crystal; space group; theory; remark; electronic thermal conductivity by Wiedemann Franz at 300 K [W/(m K)]; bulk over shear modulus; longitudinal sound speed [km/s]; transverse sound speed [km/s]; mean sound speed [km/s]; Debye temperature [K]; minimum lattice thermal conductivity [W/(m K)]
Y2Pt2Cu; Immm; r2SCAN; metallic, and in good metals electrons carry most of the heat; 28; 3.59; 4.02; 1.81; 2.05; 224; 0.58
hexagonal ErNiIn; P-62m; r2SCAN; metallic, and in good metals electrons carry most of the heat; 17; 2.97; 3.82; 1.84; 2.07; 229; 0.58
tetragonal BiCu3Se4; I-42m; r2SCAN; metallic, and in good metals electrons carry most of the heat; 11; 3.77; 3.69; 1.63; 1.84; 192; 0.47
YSn2; Cmcm; r2SCAN; metallic, and in good metals electrons carry most of the heat; 35; 1.55; 4.12; 2.43; 2.69; 269; 0.56